Ti-for-Ru substitution at the Σ5 (210)[001] symmetric tilt grain boundary in RuAl of CsCl type, most open Ru substitutional site, solute coverage 1/1.19 nm⁻²
functional: r2SCAN
remark: not checked against measurements
segregation energy from a substitutional site in bulk RuAl (negative if bound): -1.92 eV